Calculated properties

With DFT (LDA), we obtain for ordered InP$_{0.5}$Sb$_{0.5}$ [P3m1] (ε$_{biax}$ = -1% in the (0001) plane) an out-of-plane strain normal to (0001) of 0.567 %.

Calculations on BeHg$_{3}$Mg$_{3}$S$_{7}$ [R3m] (ε$_{biax}$ = +1% in the (0001) plane) with DFT (LDA) yield an out-of-plane strain normal to (0001) of -0.875 %.

With DFT-PBEsol, we obtain for CdS$_{3}$SeZn$_{3}$ [R3m] (ε$_{biax}$ = +3% in the (0001) plane) an out-of-plane strain normal to (0001) of -2.121 %.

Calculations on ordered Sn$_{0.5}$Ge$_{0.5}$Se [R$\bar{3}$m] (ε$_{biax}$ = -1% in the (0001) plane) with DFT-PBEsol yield an out-of-plane strain normal to (0001) of 0.990 %.